Calculated properties

rev-vdW-DF2//r2SCAN+rVV10 predicts that the reaction MoOCl4 → MoOCl3* + Cl* at a full inhibitor layer of butanal (bound by butanal → C4H7O* + ½ H2; 5.9 per nm²) on clean Mo(110) (1.54 nm² of surface per supercell) (remark: not checked against measurements; an unconfirmed saddle; the inhibitors move aside, over an unknown barrier) has an E$_{TS}$ relative to the separated reactants of 0.42 eV.
r2SCAN+rVV10 predicts that the reaction O-H* + MoOCl4 → O-MoOCl3* + HCl on hydroxylated monoclinic ZrO2(-111), with 4.5 bridging OH per nm² (1.33 nm² cell) (remark: this method missed its lab check on barriers; a lower path may exist) has an E$_{TS}$ relative to the separated reactants of -2.01 eV.
r2SCAN+rVV10 predicts that the reaction O-H* + Hf(MeCp)2Me(OMe) → O-Hf(MeCp)2(OMe)* + CH4 (Hf(MeCp)2Me(OMe) = methoxo(methyl)bis(methylcyclopentadienyl)hafnium) at a full inhibitor layer of acetic acid (bound by AcOH + OH* → C2H3O2* + H2O; 3.4 per nm²) on a-SiO$_2$ slab with 4.1 surface OH per nm² (1.45 nm² of surface per supercell) (remark: not checked against measurements; one patch of a glass that a learned potential made; the slab has a lower form) has an E$_{TS}$ relative to the separated reactants of 0.83 eV, an energy barrier with respect to the adsorbed state of 1.70 eV and a ΔE‡ shift of the TS level by the inhibitor (inhibited − uninhibited, best site on each) of 1.56 eV.
rev-vdW-DF2//r2SCAN+rVV10 predicts that the ligand transfer F* + Al(CH3)3 → CH3* + AlF(CH3)2, which hands CH3 to a top Sn atom (originally bonded to 6 F) on (001) surface of SnF$_4$ (periodic surface cell, 1.65 nm² in area) (remark: r2SCAN+rVV10 missed its lab check on barriers; a higher saddle may lie on the way; a lower path may exist) has a transition state energy with respect to the separated reactants of -0.24 eV, a reverse reaction barrier with the products still adsorbed of 2.74 eV and a maximum energy climb along the path through desorption, from any state to a later one of 0.90 eV.
optB88-vdW//r2SCAN+rVV10 gives the reaction [C5H4N]* + RuCp2 → C5H5* + [C5H4N]Ru(C5H5)* (RuCp2 = bis(cyclopentadienyl)ruthenium) at a full inhibitor layer of pyridine (bound by pyridine → C5H4N* + ½ H2; 4.5 per nm²), less one molecule per cell, on bare TiN(100) (1.78 nm² cell) (remark: not checked against measurements; a structure isn't fully relaxed; from a constrained structure, not a true saddle) an E$_{TS}$ relative to the separated reactants of 5.88 eV and an energy barrier with respect to the adsorbed state of 6.60 eV.
HSE06-D3(BJ)//r2SCAN+rVV10 gives the reaction [C2H3O2]* + Hf(OiPr)4 → OiPr* + [C2H3O2]Hf(OiPr)3 (Hf(OiPr)4 = tetraisopropoxohafnium) at a full inhibitor layer of acetic acid (bound by AcOH + NH2* → C2H3O2* + NH3; 4.3 per nm²) on amorphous Si$_3$N$_4$, surface groups: 4.3 NH$_2$/nm² + 4.3 NH/nm² (1.16 nm² of surface per supercell) (remark: not checked against measurements; its edge-sharing tetrahedra may be unusually reactive; one patch of a glass that a learned potential made; the slab has a lower form) an E$_{TS}$ relative to the separated reactants of 1.57 eV, an energy of the adsorbed products relative to the separated reactants of -0.06 eV and a ΔE$_r$ for non-interacting reactants going to non-interacting products of -0.35 eV.
r2SCAN on r2SCAN+rVV10 geometries gives the reaction Si-OH + HCl → Si-Cl + H2O of one molecule with one Si-OH bond in a-SiO$_2$ with OH:Si = 1:6 (Si$_{36}$O$_{75}$H$_6$ cell) (at one 1.62 Å bond selected for a low transition-state energy, attacked Si coordinated by 4 O, leaving O by 1 H and 1 Si, Si–O–H angle 118°) (remark: barely checked against measurements; the glass is a bond-switching model; probably about 0.2 eV too low, to judge by coupled cluster on molecules; a higher saddle may lie on the way) a transition-state energy relative to the gas-phase molecule and pristine glass of 0.89 eV and an activation energy E$_a$ from the lowest-energy pre-reaction state at the bond of 1.18 eV.
rev-vdW-DF2//r2SCAN+rVV10 gives the reaction Hf(NEtMe)4 → C12H31HfN4* + H* (by C-H scission; Hf(NEtMe)4 = tetrakis(ethylmethylamido)hafnium) at a full inhibitor layer of acetylacetone (enol) (bound by Hacac → C5H7O2* + ½ H2; 2.5 per nm²) on clean Ru(0001) (1.57 nm² of surface per supercell) (remark: not checked against measurements; an unconfirmed saddle; the inhibitors move aside, over an unknown barrier) an E$_{TS}$ relative to the separated reactants of 0.81 eV, an energy barrier with respect to the adsorbed state of 1.81 eV and a ΔE‡ shift of the TS level by the inhibitor (inhibited − uninhibited, best site on each) of 3.52 eV.
rev-vdW-DF2//r2SCAN+rVV10 gives the reaction MoF6 → MoF5* + F* at a full inhibitor layer of butanethiol (bound by BuSH → C4H9* + S* + ½ H2; 2.7 per nm²) on bare W(110) (1.48 nm² cell) (remark: not checked against measurements; a higher saddle may lie on the way; an unconfirmed saddle; its electronic state is in doubt; the inhibitors move aside, over an unknown barrier) an E$_{TS}$ relative to the separated reactants of -1.47 eV, an energy barrier with respect to the adsorbed state of 0.15 eV and a ΔE‡ shift of the TS level by the inhibitor (inhibited − uninhibited, best site on each) of 1.14 eV.
ωB97M-V//r2SCAN+rVV10 predicts that the reaction Mo(CO)6 → Mo(CO)5* + CO at a full inhibitor layer of hexafluoroacetylacetone (enol) (bound by Hhfac + OH* → C5HO2F6* + H2O; 2.7 per nm²), less one molecule per cell, on a-Al$_2$O$_3$ slab with 7.2 surface OH per nm² (1.11 nm² of surface per supercell) (remark: not checked against measurements; an unconfirmed saddle; one patch of a glass that a learned potential made; the slab has a lower form) has an E$_{TS}$ relative to the separated reactants of 1.25 eV and an energy barrier with respect to the adsorbed state of 1.84 eV.
r2SCAN+rVV10 predicts that the reaction [C5H7O2]* + Zr(NMe2)4 → NMe2* + [C5H7O2]Zr(NMe2)3* (Zr(NMe2)4 = tetrakis(dimethylamido)zirconium) at a full inhibitor layer of acetylacetone (enol) (bound by Hacac → C5H7O2* + ½ H2; 2.7 per nm²), less one molecule per cell, on clean Cu(111) (1.48 nm² of surface per supercell) (remark: not checked against measurements; from a constrained structure, not a true saddle) has an E$_{TS}$ relative to the separated reactants of -1.36 eV.
rev-vdW-DF2//r2SCAN+rVV10 predicts that the reaction O-H* + Ru(tmm)(CO)3 → O-Ru(CO)3(tmm·H)* (Ru(tmm)(CO)3 = tricarbonyl(trimethylenemethane)ruthenium) at a full inhibitor layer of (dimethylamino)trimethylsilane (bound by SiMe3(NMe2) + H* → SiC3H9* + C2H7N; 3.4 per nm²), less one molecule per cell, on a-TiO$_2$ slab with 4.1 surface OH per nm² (1.46 nm² of surface per supercell) (remark: not checked against measurements; one patch of a glass that a learned potential made) has an E$_{TS}$ relative to the separated reactants of 0.26 eV, an energy barrier with respect to the adsorbed state of 0.78 eV, a ΔE‡ shift of the TS level by the inhibitor (inhibited − uninhibited, best site on each) of -0.10 eV and an energy of the adsorbed products relative to the separated reactants of -0.66 eV.
r2SCAN+rVV10 predicts that the reaction O-H* + HfCp(NMe2)3 → O-Hf(C5H5)(NMe2)2* + HNMe2 (HfCp(NMe2)3 = (cyclopentadienyl)tris(dimethylamido)hafnium) at a full inhibitor layer of 2,2,6,6-tetramethyl-3,5-heptanedione (enol) (bound by Hthd + OH* → C11H19O2* + H2O; 1.7 per nm²), less one molecule per cell, on a-HfO$_2$ slab with 6.7 surface OH per nm² (1.19 nm² of surface per supercell) (remark: not checked against measurements; one patch of a glass that a learned potential made) has an E$_{TS}$ relative to the separated reactants of -0.87 eV, an energy barrier with respect to the adsorbed state of 0.26 eV, a ΔE‡ shift of the TS level by the inhibitor (inhibited − uninhibited, best site on each) of 0.86 eV, an energy of the adsorbed products relative to the separated reactants of -1.66 eV and a ΔE$_r$ for non-interacting reactants going to non-interacting products of -1.41 eV.